Simulation summary

In5PBi2Sb2 in R3m
functional: MS-B86bl
remark: doubtful: it includes the strain energy of another functional's geometry
formation energy: -0.04 eV atom⁻¹

SrPtSO6 in P312
functional: PBEsol
formation energy: -1.44 eV atom⁻¹

Pb2Sb2O4BrCl in Amm2, No. 38
functional: BEEF-vdW
formation energy: -1.38 eV atom⁻¹

K2CaMgAs2 in P-4m2, No. 115
functional: HSE06
formation energy: -0.85 eV atom⁻¹

ZrVNbN3 in P3m1, No. 156
functional: HSE06
formation energy: -1.24 eV atom⁻¹

Hg4SSeTe2 in P3m1, No. 156
functional: rSCAN
remark: doubtful: it includes the strain energy of another functional's geometry
formation energy: -0.23 eV atom⁻¹

LiHfPtAl in F-43m, No. 216
functional: r²SCAN+rVV10
formation energy: -0.96 eV atom⁻¹

Pd3Al2 in I4/mmm, No. 139
functional: r²SCAN+rVV10
remark: doubtful: it includes the strain energy of another functional's geometry
formation energy: -0.86 eV atom⁻¹

KBaRu2O6 in Pmmm
functional: MACE-MPA-0 (machine-learned potential)
formation energy: -1.59 eV atom⁻¹

LiBa2AgP2 in P-6m2, No. 187
functional: HSE06
formation energy: -0.94 eV atom⁻¹

Mg3ZnSe3Te in Cm
functional: LAK
remark: doubtful: it includes the strain energy of another functional's geometry
formation energy: -1.16 eV atom⁻¹

BaLaIn4 in P6/mmm
functional: MACE-MPA-0 (machine-learned potential)
formation energy: -0.48 eV atom⁻¹

MgScSe2 in P4/mmm
functional: RPA@r²SCAN
remark: doubtful: it includes the strain energy of another functional's geometry
formation energy: -1.56 eV atom⁻¹

thallium mononitrate in R3m, No. 160
functional: MACE-MPA-0 (machine-learned potential)
remark: doubtful: it relaxed to a cell whose proportions differ from the given one's by over 8%
formation energy: -0.76 eV atom⁻¹
experiment: TlNO3 (Pnma): formation enthalpy = -58.01 kcal/mol (298 K)

Sc2NiAg in Fm-3m, No. 225
functional: LDA
formation energy: -0.36 eV atom⁻¹

Mg4Co in I4/m, No. 87
functional: HSE06
formation energy: 0.17 eV atom⁻¹

BaSrC4 in P-1, No. 2
functional: PBEsol
formation energy: 0.10 eV atom⁻¹

W3VC4 in Pmm2, No. 25
functional: LDA
remark: doubtful: it includes the strain energy of another functional's geometry
formation energy: -0.23 eV atom⁻¹

In3AlSe6 in R3, No. 146
functional: HSE06
formation energy: -0.65 eV atom⁻¹

In4AlAs3Sb2 in Imm2
functional: LDA
formation energy: -0.18 eV atom⁻¹

FrBa2F5 in I4/mmm, No. 139
functional: HSE06
formation energy: -3.54 eV atom⁻¹

LaInS2 in R3m, No. 160
functional: vdW-DF2
formation energy: -1.73 eV atom⁻¹

HfTi2Pt4Bi4 in I-42m
functional: WC
remark: doubtful: it includes the strain energy of another functional's geometry
formation energy: -0.45 eV atom⁻¹

Na2Te5 in C2/m, No. 12
functional: HSE06
formation energy: -0.44 eV atom⁻¹

TiTaRu4Al2 in P4/mmm, No. 123
functional: HSE06
formation energy: -1.01 eV atom⁻¹

LaHgHfBi3 in P2_1/m, No. 11
functional: r2SCAN
formation energy: -0.48 eV atom⁻¹

LaCl2I in R-3m
functional: PET-OMAD-S+D3(BJ) (machine-learned potential)
formation energy: -1.88 eV atom⁻¹

Ag2Ga2TeS3 in C2, No. 5
functional: MACE-MPA-0 (machine-learned potential)
formation energy: -0.44 eV atom⁻¹

Fe4Al3Si in P4/mmm, No. 123
functional: HSE06
remark: doubtful: it relaxed to a cell whose proportions differ from the given one's by over 8%
formation energy: -0.07 eV atom⁻¹

LiScRhSb in F-43m, No. 216
functional: PET-OMAD-S (machine-learned potential)
formation energy: -0.87 eV atom⁻¹

Cu2SiSe2Te in Imm2, No. 44
functional: LDA
remark: doubtful: it includes the strain energy of another functional's geometry
formation energy: -0.19 eV atom⁻¹

Zr2AgGa in P4/mmm, No. 123
functional: PBEsol
formation energy: -0.36 eV atom⁻¹